## hexagonal La₂O₃ with a bare (0001) surface, surface O atom (bonded to O and 4 La; 2.1 Å below the adsorbate-free surface's top heavy atom) beside reacted SF6 (split into F4S (on La) and 2 × F (on La)), at a coverage of 0.83/nm²
r²SCAN ΔSCF on r²SCAN+rVV10 geometries results
remark: its lab check passed, but had no case like this; other products may be lower; a little less sure, as it converged slowly
core-level O 1s binding energy (from the vacuum level of the adsorbate-free surface, calibrated to one measured line): 536.17 eV